Formula  Case  Method  Remark  Result
the reaction CH2C(C)CH* → CH2CC* + CH* on Al-terminated RuAl(100) precovered with 1.9 tmm per nm²  1.07 nm² cell, tmm: trimethylenemethane  harmonic transition-state theory on rev-vdW-DF2  this method missed its lab check on clean surfaces' barriers; the barrier may be far too high, as the path may not begin at the reactant's lowest pose  log10 of the forward rate constant in s⁻¹ (200 °C) -0.8; log10 of the forward rate constant in s⁻¹ (300 °C) 1.7; log10 of the backward rate constant in s⁻¹ (300 °C, per site at unit coverages) 2.7
reaction Ir(cod)(Cp)* → Ir(cod)* + (Cp)* on Ir(211) precovered with 7.7 O per nm²  1.82 nm² cell, cod: 1,5-cyclooctadiene  harmonic transition-state theory on r2SCAN+rVV10//rev-vdW-DF2  the same calculation in rev-vdW-DF2 missed its lab check on clean surfaces' barriers; DFT didn't follow the whole path; may be too fast, as any rise to the separated fragments isn't counted  log10 of the forward rate constant in s⁻¹ (200 °C) 2.7; log10 of the forward rate constant in s⁻¹ (300 °C) 4.4; log10 of the forward rate constant in s⁻¹ (400 °C) 5.6
Al(CH3)Cl* dissociation to Al(CH3)* + Cl* at the (100) surface of rhodium  -  harmonic transition-state theory on r2SCAN+rVV10//rev-vdW-DF2  the same calculation in rev-vdW-DF2 missed its lab check on barriers; the path may rise further; only an estimate, as no saddle converged  log10 of the forward rate constant in s⁻¹ (200 °C) 8.6; log10 of the forward rate constant in s⁻¹ (300 °C) 9.2; log10 of the forward rate constant in s⁻¹ (400 °C) 9.7; log10 of the backward rate constant in s⁻¹ (300 °C, per site at unit coverages) 3.0
the reaction chd* → cyclo[CH2CHCHCHCHCH]* + H* on Mo(110) precovered with 2.3 (Cp) per nm²  1.75 nm² cell, chd: 1,3-cyclohexadiene  harmonic transition-state theory on rev-vdW-DF2  this method missed its lab check on clean surfaces' barriers; may be too fast, as any rise to the separated fragments isn't counted  log10 of the forward rate constant in s⁻¹ (200 °C) 12.3; log10 of the forward rate constant in s⁻¹ (300 °C) 12.5; log10 of the forward rate constant in s⁻¹ (400 °C) 12.7
reaction Al(EtCp)I2* → AlI2* + (EtCp)* on Al-terminated Ni2Al3(10-11)  -  harmonic transition-state theory on RPBE//rev-vdW-DF2  an adsorbate's ring lies on the surface, and has nearly left its metal  log10 of the forward rate constant in s⁻¹ (200 °C) 5.6; log10 of the forward rate constant in s⁻¹ (300 °C) 6.8; log10 of the forward rate constant in s⁻¹ (400 °C) 7.6
H2O* → OH* + H* on Ru(10-15) with 1.2 2,4-dimethylpentadienyl ligands per nm² preadsorbed  1.69 nm² cell, dmpd: 2,4-dimethylpentadienyl  harmonic transition-state theory on rev-vdW-DF2  this method missed its lab check on clean surfaces' barriers  log10 of the forward rate constant in s⁻¹ (200 °C) 8.3; log10 of the forward rate constant in s⁻¹ (300 °C) 9.0; log10 of the forward rate constant in s⁻¹ (400 °C) 9.6; log10 of the backward rate constant in s⁻¹ (300 °C, per site at unit coverages) 2.0
reaction Al(N(CH3)2)3I* → Al(N(CH3)2)2I* + N(CH3)2* on Al/Cu-terminated θ-CuAl2(101)  -  harmonic transition-state theory on RPBE//rev-vdW-DF2  -  log10 of the forward rate constant in s⁻¹ (200 °C) 11.5; log10 of the forward rate constant in s⁻¹ (300 °C) 11.7; log10 of the forward rate constant in s⁻¹ (400 °C) 11.9; log10 of the backward rate constant in s⁻¹ (300 °C, per site at unit coverages) 4.1
reaction Ni(dmap)2* → Ni(dmap)* + dmap* on Al/Ni-terminated NiAl(110) precovered with 1.8 CH3CH(CH2)CH3 per nm²  1.64 nm² cell, dmap: 1-dimethylamino-2-propoxide  harmonic transition-state theory on optB88-vdW//rev-vdW-DF2  the same calculation in rev-vdW-DF2 missed its lab check on clean surfaces' barriers; the path may rise further; only an estimate, as no saddle converged; may be too fast, as any rise to the separated fragments isn't counted; DFT didn't follow the whole path  log10 of the forward rate constant in s⁻¹ (200 °C) 10.2; log10 of the forward rate constant in s⁻¹ (300 °C) 10.7; log10 of the forward rate constant in s⁻¹ (400 °C) 11.1